DFT results

LDA run on rhombohedral ScYO₃ in R32 (remark: doubtful: it includes the strain energy of another functional's geometry) finished: E_form = -4.00 eV/atom